formula & system & functional & remark & result \\
\hline
bare Co(0001) & I atom (bonded to Si, and to 2 Co of the surface; one of 2 alike) of intact adsorbed SiH2I2, coverage 1.19 per nm² & RPBE ΔSCF on r2SCAN+rVV10 geometries & not checked against measurements; at best metastable, as a reacted form is lower & ΔBE(I 3d5/2) vs. I bonded to Si in SiH2I2(g) (adsorbate-free surface work function Φ added) -1.17 eV \\
Ge–O bond-breaking reaction between HF2⁻ and GeF3-OSi(OH)3 (germanium silicate in the cluster approximation) under aqueous conditions & with 3 extra explicit water molecules and 1 M etchant, via an associative route & ωB97M-V/SMD//B3LYP-D4 & this method missed its lab check & electronic energy of INT1 (adduct) relative to the isolated reactants -140.1 kJ mol⁻¹; relative electronic energy of TS2 (Ge–O bond forming, separated reactants = 0) -127.0 kJ mol⁻¹; electronic energy of the adduct intermediate IM2 with respect to the separated reactants -166.0 kJ mol⁻¹; TS3 electronic energy relative to the sum of the isolated reactant energies (3-fold H transfer) -143.5 kJ mol⁻¹; ΔE(IM3, adduct) relative to separated reactants -148.1 kJ mol⁻¹; electronic energy of the fourth saddle point (Ge–O dissociation step) relative to the separated-reactant asymptote -121.0 kJ mol⁻¹ \\
low quartz (SiO2) & complex of a C-for-Si substitution and a Mg-for-Si substitution, energetically preferred configuration in each charge state & hybrid DFT (HSE06) & the supercell may bias an open shell's anisotropy; not checked against measurements & lowest principal elastic dipole moment at charge -1 and EF = Ev (positive sign: defect expands the lattice) -3.3 eV; middle eigenvalue of the elastic dipole tensor, charge state -1, EF at the valence band maximum (positive for lattice expansion) 2.6 eV; highest principal component of the elastic dipole tensor, P_max (charge state -1, Fermi level at the valence band maximum, positive for expansion of the host) 9.5 eV \\
addition Mo((CH3)3CN)2(N(CH3)2)2(g) + CH3OH(g) → Mo((CH3)3CNH)((CH3)3CN)(N(CH3)2)2(CH3O)(g) & - & ωB97X-D3(BJ) & - & separation in the product of the hydrogen and oxygen atoms whose bond was cleaved 2.24 Å; Mayer bond order between the formerly bonded H and O atoms in the product 0.00; length of the newly formed Mo–O bond in the product 2.02 Å; Mayer bond order of the product's new molybdenum–oxygen bond 0.72; length of the newly formed H–N bond in the product 1.01 Å; Mayer bond order of the product's new hydrogen–nitrogen bond 0.94 \\